Computed values

| formula | case | theory | remark | substitution energy of S for Ti (S referenced to gas-phase H2S minus H2, Ti to solid Ti) [eV] | solute segregation energy (zero at the corresponding site 4.6 Å deep, negative where this site is more stable) [eV] |
|---|---|---|---|---|---|
| one substitutional S at a first-layer Ti site on Si/Ti-terminated TiSi2(131) (C54 structure) | sulfur atom shifts off its nominal site on relaxing, crystal axes a < b < c | RPBE on rescaled rev-vdW-DF2 geometries | the same calculation in rev-vdW-DF2 missed its lab check on pure metals; metastable, as the impurity lies lower away from the site | 0.88 | -3.01 |